Compound, Space group, Functional, Result
NbCu7, Fm-3m, r2SCAN meta-GGA, heat of formation 0.23 eV atom⁻¹
Cu2Au3Sn, Cmmm, r2SCAN meta-GGA, crystallographic density Dx 14.05 g cm⁻³; average nearest-neighbour interatomic distance 2.743 angstrom; lattice parameter along the a axis 4.196 angstrom; cell parameter along the b axis 12.38 angstrom; cell length c 3.807 angstrom; average Au-site bond length (12 nearest neighbors) 2.862 angstrom